Q: What does r2SCAN meta-GGA give for ScIn3S6 in R3?
A: The NLO coefficient d_powder is 5.56 pm/V, the maximum second-order NLO coefficient d for co-polarized fundamental and SH waves is 7.75 pm/V and the Miller coefficient is 0.018 pm/V.

Q: What does r2SCAN meta-GGA give for orthorhombic MgGeN2 in Pna21?
A: The NLO coefficient d_powder is 1.76 pm/V, the maximum second-order NLO coefficient d for co-polarized fundamental and SH waves is 2.06 pm/V and the Miller coefficient is 0.037 pm/V.

Task: estimate the r2SCAN meta-GGA result for CeHf7O16 in P1.
Answer: NLO coefficient d_powder 4.98 pm/V, maximum second-order NLO coefficient d for co-polarized fundamental and SH waves 8.24 pm/V and Miller coefficient 0.076 pm/V

Q: What does r2SCAN meta-GGA give for Sr4BiPO in I4mm?
A: The NLO coefficient d_powder is 6.16 pm/V, the maximum second-order NLO coefficient d for co-polarized fundamental and SH waves is 9.35 pm/V and the Miller coefficient is 0.026 pm/V.

Task: estimate the r2SCAN meta-GGA result for Bi3GaO6 in Cmc21.
Answer: NLO coefficient d_powder 5.35 pm/V, maximum second-order NLO coefficient d for co-polarized fundamental and SH waves 6.35 pm/V and Miller coefficient 0.054 pm/V

Task: estimate the r2SCAN meta-GGA result for TlVO2(SO4)·3H2O in P21.
Answer: NLO coefficient d_powder 2.75 pm/V, maximum second-order NLO coefficient d for co-polarized fundamental and SH waves 4.68 pm/V and Miller coefficient 0.341 pm/V

Task: estimate the r2SCAN meta-GGA result for RbLi(BH4)2 in Cmc21.
Answer: NLO coefficient d_powder 0.16 pm/V, maximum second-order NLO coefficient d for co-polarized fundamental and SH waves 0.22 pm/V and Miller coefficient 0.053 pm/V

Task: estimate the r2SCAN meta-GGA result for CdSiN2 in Pna21.
Answer: NLO coefficient d_powder 3.38 pm/V, maximum second-order NLO coefficient d for co-polarized fundamental and SH waves 5.73 pm/V and Miller coefficient 0.044 pm/V

Q: What does r2SCAN meta-GGA give for La2SeSF2 in P4mm?
A: The NLO coefficient d_powder is 2.19 pm/V, the maximum second-order NLO coefficient d for co-polarized fundamental and SH waves is 2.56 pm/V and the Miller coefficient is 0.024 pm/V.

Q: What does r2SCAN meta-GGA give for AgCdAlTe3 in Cm?
A: The NLO coefficient d_powder is 49.7 pm/V, the maximum second-order NLO coefficient d for co-polarized fundamental and SH waves is 89.7 pm/V and the Miller coefficient is 0.165 pm/V.

Q: What does r2SCAN meta-GGA give for In3PO4 in P63?
A: The NLO coefficient d_powder is 15.7 pm/V, the maximum second-order NLO coefficient d for co-polarized fundamental and SH waves is 33.9 pm/V and the Miller coefficient is 0.082 pm/V.

Q: What does r2SCAN meta-GGA give for GaAl2Sb3 in Cc?
A: The NLO coefficient d_powder is 91.6 pm/V, the maximum second-order NLO coefficient d for co-polarized fundamental and SH waves is 128 pm/V and the Miller coefficient is 0.080 pm/V.

Q: What does r2SCAN meta-GGA give for Mg2VN3 in Cmc21?
A: The NLO coefficient d_powder is 12.0 pm/V, the maximum second-order NLO coefficient d for co-polarized fundamental and SH waves is 25.4 pm/V and the Miller coefficient is 0.116 pm/V.

Q: What does r2SCAN meta-GGA give for CdGaAsS in R3m?
A: The NLO coefficient d_powder is 43.5 pm/V, the maximum second-order NLO coefficient d for co-polarized fundamental and SH waves is 61.2 pm/V and the Miller coefficient is 0.106 pm/V.

Task: estimate the r2SCAN meta-GGA result for GaS in R3m.
Answer: NLO coefficient d_powder 13.5 pm/V, maximum second-order NLO coefficient d for co-polarized fundamental and SH waves 19.6 pm/V and Miller coefficient 0.115 pm/V

Q: What does r2SCAN meta-GGA give for ferroelectric LiTaO3?
A: The NLO coefficient d_powder is 7.09 pm/V, the maximum second-order NLO coefficient d for co-polarized fundamental and SH waves is 14.0 pm/V and the Miller coefficient is 0.149 pm/V.